First-principles data

We ran r²SCAN+rVV10 on the band of the symmetric stretch of H bonded to two Ga (mixed with the antisymmetric stretch of H bonded to two Ga; one mode per cell) at the reacting site after the step H2(g) → H* + H* (at an adatom and the nearest rest atom (bare Ga and bare Ga)) on clean GaN(0001)-2×2 with Ga adatoms (1.0 nm² cell) (remark: not checked against measurements; the product may have lower forms) and found that its infrared intensity per cell for polarization perpendicular to the surface is 0.9 km/mol.